Calculated properties

Compound & Space group & System & Theory & Work function [eV] \\
\hline
ZrW4Mo5 & P4/mmm & (101) surface, 6.2 Å film & DFT-PBEsol & 4.00 \\
Ag$_{7}$Pt$_{3}$ & - & (110) thin film, ~9 Å thick ({111} of the parent cubic lattice), outermost Ag replaced by Cu & DFT-HSE06 & 4.80 \\
NiRuHfSi$_{2}$ & I-4m2, No. 119 & (100) slab, 3.8 Å thin film & DFT-r2SCAN & 4.39 \\
AlNiCoNb & F-43m, No. 216 & (110) slab, 8.3 Å thin film & DFT-r2SCAN & 4.39 \\
HfNbSn & I4/mmm & (100) surface, 4.0 Å film & DFT-HSE06 & 4.07 \\
Sn$_{6}$Co$_{4}$Ca & - & (001) thin film, around 9 Å in thickness, indices relative to the ordered structure's axes, outermost Sn exchanged for Ge & DFT-HSE06 & 4.82 \\
Al$_{3}$Ir$_{2}$La & Cmcm, No. 63 & (110) slab, 12.3 Å thin film & DFT-HSE06 & 3.23 \\
MnSnAgTe$_{3}$ & - & (001) thin film, around 9 Å in thickness, indices relative to the ordered structure's axes, outermost Te exchanged for S & DFT (LDA) & 5.11 \\
Zr$_{4}$CN$_{3}$ & P-3m1, No. 164 & (11-20) slab, 4.8 Å thin film & DFT-PBEsol & 3.50 \\
LaCuGe2 & Cmcm & (001) surface, 8.4 Å film & DFT-HSE06 & 3.75 \\
RhIr$_{4}$ & I4/m, No. 87 & (110) slab, 4.3 Å thin film & DFT-HSE06 & 5.20 \\
InLaMgSr & F-43m, No. 216 & (110) slab, 5.6 Å thin film & DFT-PBEsol & 2.79 \\
SrIr2In2 & P4/nmm & (100) surface, 4.5 Å film & DFT-HSE06 & 3.08 \\
Ni$_{4}$Co$_{4}$Fe & I4/mmm, No. 139 & (001) slab, 6.9 Å thin film & rev-vdW-DF2 & 4.98 \\
La$_{2}$CaO$_{2}$ & I4/mmm, No. 139 & (100) slab, 8.2 Å thin film & DFT-PBEsol & 2.52 \\
FeZr$_{3}$ & Cmcm, No. 63 & (100) slab, 4.9 Å thin film & HSEsol & 3.31 \\